With r2SCAN, we obtain for a defect pair of interstitial Cl and a Bi substitutional (Cl$_{i}$–Bi$_{Si}$) in Si (elemental silicon) (remark: Bi_Si–Cl_i(+2) is lower with its parts further apart) a transition level above valence band (+2/0) of 0.33 eV.
Calculations on a P-on-Se substitution (P$_{Se}$) in rhombohedral GeInSe [R$\bar{3}$m] with r2SCAN+rVV10 with HSE06 band edges yield a transition level above valence band (0/-1) of 0.02 eV and a transition level below conduction band (0/-1) of 0.72 eV.
Calculations on an In-on-Sn substitution (In$_{Sn}$) in MgAgAs-type AuScSn with r2SCAN with HSE06 band edges (remark: Its formation energy is below zero at every Fermi level, so either the crystal takes up this defect in bulk, or a competing phase that would limit it isn't listed) yield a transition level above valence band (0/-1) of 0.03 eV and a transition level below conduction band (0/-1) of 0.28 eV.
Calculations on an O-on-F substitution (O$_{F}$) in tetragonal BaFPZn [P4/nmm] with HSE06 yield a transition level above valence band (0/-1) of 0.05 eV and a transition level below conduction band (0/-1) of 1.18 eV.
Calculations on the Pt vacancy (V$_{Pt}$) in rhombohedral CsRbPtH$_{2}$ (cesium rubidium platinum hydride) [R3m] with HSE06 yield a transition level above valence band (+2/+1) of 1.30 eV, a transition level below conduction band (+2/+1) of 1.93 eV, a transition level above valence band (+1/0) of 1.39 eV and a transition level below conduction band (+1/0) of 1.84 eV.
Calculations on the Te vacancy (V$_{Te}$) in CdTe (cadmium(II) telluride) with HSE06 (remark: further charges may be stable) yield a transition level above valence band (+2/0) of 1.02 eV and a transition level below conduction band (+2/0) of 0.55 eV.
With PBE0, we obtain for a defect pair of a N-on-O substitution and a Mg-on-Zr substitution (N$_{O}$–Mg$_{Zr}$) in monoclinic zirconium oxide a transition level above valence band (+3/+2) of 1.79 eV, a transition level above valence band (+2/+1) of 2.52 eV, a transition level above valence band (+1/0) of 2.75 eV and a transition level above valence band (0/-3) of 2.91 eV.
With HSE06, we obtain for N on O's site in Ag2Ta4O11 [R-3c] (site 36f at 0.03 0.28 0.53) a transition level above valence band (0/-1) of 1.33 eV and a transition level below conduction band (0/-1) of 2.80 eV.